{"compound": "MgSiN₂(100) [Pna2₁]/ZrS₂(0001) [P-3m1] heterojunction", "method": "r2SCAN+rVV10 with HSE06 band edges", "valence band offset of MgSiN₂ with respect to ZrS₂ [eV]": -0.244, "conduction band offset of MgSiN₂ with respect to ZrS₂ [eV]": 3.67}